Calculated properties

Formula  Symmetry  Case  Method  Result
AuKS2  Pmmm, #47  -  r²SCAN+rVV10  average volume per atom 25 Å³ per atom
La4O5S  P-3m1, #164  temperature: 300  Boltzmann equation in r²SCAN  average κL at 300 K (BTE, r2SCAN) 2.96 W/m-K
CaH6IrRb  P63mc, #186  -  r2SCAN  static relative permittivity 7
Pb2Al2Te5  P-3m1  -  r²SCAN+rVV10  magnetization M 0.0 μB per atom